With PET-OMat-S (machine-learned potential), we obtain for Au3Cu3Sn2 (space group Amm2) (+4.5% uniaxial strain along [100]) an average volume per atom of 18 A^3/atom.

With rev-vdW-DF2, we obtain for trigonal Ge2SbAsTe5 (space group P3m1) (under uniaxial strain of -0.8% in the [1-100] direction) an average strain perpendicular to the loading direction of 0.231 %.